Calculated properties

Task: estimate the r2SCAN result for Y2Pt6Sn in C2/m.
Answer: plasma frequency 3.45 eV, rms Fermi velocity 4.74 ×10⁵ m/s, resistivity times mean free path 20.6 ×10⁻¹⁶ Ω m², lowest plasma frequency 3.12 eV, highest plasma frequency 3.79 eV and resistivity times mean free path along best axis 17.0 ×10⁻¹⁶ Ω m²

Task: estimate the r2SCAN result for ScNb3S6 in P6322.
Answer: electron effective mass 0.95 electron masses

Q: What does r2SCAN give for tetragonal Ag-Ga-Sn compound AgGa2Sn2 in P4/mbm?
A: The reflectance (450 nm) is 82 %, the reflectance (550 nm) is 80 %, the reflectance (633 nm) is 81 % and the reflectance (650 nm) is 81 %.

Task: estimate the r2SCAN result for rhombohedral Hf-Au-Zn compound HfAu4Zn2 in R-3m.
Answer: interband ε2 (0.5 eV) 87, interband ε2 (0.75 eV) 78, interband ε2 (1 eV) 46, interband ε2 (1.25 eV) 32, interband ε2 (1.5 eV) 20 and interband ε2 (2 eV) 17